DFT results

Formula & System & Functional & Remark & Isotropic hyperfine constant a(²⁹Si) [MHz] & ²⁹Si anisotropic hyperfine parameter b (with A∥ = a + 2b) [MHz] \\
\hline
4H-SiC & Si vacancy paired with a substitutional S impurity at the C site, 4H polytype, charge -1, spin 1/2, on the hexagonal site of C and the quasi-cubic site of Si, about C1 symmetry, nucleus: Si with 4 C at 1.84 to 1.89 Å, 1.84 Å from the atom with the most spin & r2SCAN on HSE06 geometries & the isotropic part lacks core polarization & 33.4 & 0.77 \\